Calculated properties

We ran r2SCAN+rVV10 on the (10-10) B8 AlP surface (15.5 Å thick layer) and found that its work function is 6.0 eV.